Calculated properties

OFR2 gives ZnPt₂ScLa [F222, #22] a theoretical bandgap energy of 0.0 eV.

r2SCAN+SOC predicts that MgBa [Fd-3m, #227] has a theoretical bandgap energy of 0.0 eV.

r2SCAN meta-GGA predicts that B19 PtV has a theoretical bandgap energy of 0.0 eV.

HSEsol+SOC gives Zr₂HfLuN [P4/mmm, #123] a theoretical bandgap energy of 0.0 eV.

DFT (PBEsol) predicts that PdCa₂O₄ [Cmmm, #65] has a theoretical bandgap energy of 1.0 eV.

HSE06+D3(BJ) predicts that HfY₂N₂ [C2/m, #12] has a theoretical bandgap energy of 0.0 eV.

rVV10 gives Nb₂PdS₆ [C2/m, #12] a theoretical bandgap energy of 0.0 eV.

HSE06 hybrid DFT predicts that FeRhSrB₂ [I-4m2, #119] has a theoretical bandgap energy of 0.0 eV.

HSE12s gives InVSbF₆ [P3, #143] (+1% biaxial strain in the (0001) plane) a theoretical bandgap energy of 3.0 eV.

DD-RSH-CAM gives Sn₂BaO₃ [C2/c, #15] a theoretical bandgap energy of 2.1 eV.

HSE06 hybrid DFT predicts that AgK₅O₂Te [P4/mmm, #123] has a theoretical bandgap energy of 2.7 eV.

HSE12 gives Ni₂Ta [Cmmm, #65] (on the lattice of TaRh2) a theoretical bandgap energy of 0.0 eV.